formula & symmetry & method & volume per atom [Å³ per atom] \\
\hline
Ta4Pd3Pt3 & Cmmm & HSE06 & 15.9 \\